Computed values

Formula, Symmetry, Case, Method, Remark, Result
interstitial Ag in amorphous HfO₂, -, "charge +2 e, most stable site in each amorphous cell, cell-averaged", r²SCAN, a learned potential made the glass; charge or spin leaves the guest in some cells, Ag Bader charge 0.85 e; total magnetic moment 1 μB
NbC, Fm-3m, Ag migration by the interstitial mechanism, r²SCAN, -, "net atomic charge of Ag from Bader analysis, lowest-energy state -0.58 e; local magnetic moment on Ag in the most stable configuration 0 μB; ground-state relaxation volume 21.4 Å^3; shortest Ag-C distance in the lowest-energy state 2.19 angstrom; shortest Ag-Nb distance in the lowest-energy state 2.49 angstrom"
Os, P6₃/mmc, "Ag diffusion by exchange with a vacancy, replacing osmium, with an osmium-site vacancy as its partner", r²SCAN, -, net Bader charge of the Ag atom in the transition state -0.01 e; magnetic moment of Ag at the transition state 0 μB; saddle-point relaxation volume 1.7 Å^3; closest Ag-Os contact in the saddle-point configuration 2.69 angstrom
MoP, P-6m2, interstitial Ag, r²SCAN, -, net Bader charge of silver -0.53 e; μ(Ag) 0 μB; trace of the relaxation volume tensor 22.4 Å^3; minimum Ag-P distance 2.18 angstrom; minimum Ag-Mo distance 2.60 angstrom
interstitial Ag in amorphous La₂Si₂O₇, -, "charge -1 e, most stable site in each amorphous cell, cell-averaged", r²SCAN, a learned potential made the glass, Ag Bader charge -0.24 e; total magnetic moment 0.0 μB
interstitial Ag in amorphous In₂O₃, -, "defect charge +1, ensemble average over cells", r²SCAN, a learned potential made the glass, "Bader charge of Ag at the transition state of migration 0.52 e; total magnetization at the diffusion saddle point 0.0 μB; first-neighbor distance of Ag at the saddle point for migration 2.05 angstrom; E_strain(TS) of the amorphous host, migration 2.38 eV"
RhSi, Pnma, Ag on Rh's site, r²SCAN, -, net Bader charge of silver -0.23 e; μ(Ag) 0 μB; trace of the relaxation volume tensor 4.8 Å^3; minimum Ag-Si distance 2.49 angstrom; minimum Ag-Rh distance 2.80 angstrom